First-principles data

orthorhombic Fe₄WTeO₁₂ (Cmmm) | RPBE (remark: doubtful: it includes the strain energy of another functional's geometry) | formation energy: -1.11 eV/atom
cubic OsNi₂Si (Fm-3m) | AM05 (remark: doubtful: it includes the strain energy of another functional's geometry) | formation energy: 0.04 eV/atom
tetragonal Hf₃Ge₂ (P4/mbm) | PBEsol | formation energy: -0.77 eV/atom
cubic ordered Zr₀.₇₅Ti₀.₂₅O₂ (P-43m) | LDA | formation energy: -3.73 eV/atom
rock-salt CdS (Fm-3m) | PET-OMAD-S (machine-learned potential) | formation energy: -0.55 eV/atom; vs experiment: CdS (ZnS type): formation enthalpy = -162 kJ/mol
cubic Sr₂CaWO₆ (Fm-3m) | PW91 (remark: doubtful: it includes the strain energy of another functional's geometry) | formation energy: -2.79 eV/atom
Li8VO6 (R-3) | LDA | formation energy: -2.32 eV/atom
rhombohedral Zn₇SeTe₆ (R-3m) | PBE | formation energy: -0.19 eV/atom